According to r²SCAN, Mo diffusion along the (10-12)[1-210] symmetric tilt grain boundary in hcp Ru (remark: this method missed its lab check) has a migration barrier of the Mo_Ru–V_Ru complex in the [1-210] direction of 2.27 eV and a migration barrier of the Mo_Ru–V_Ru complex in the [10-1-1] direction of 2.60 eV.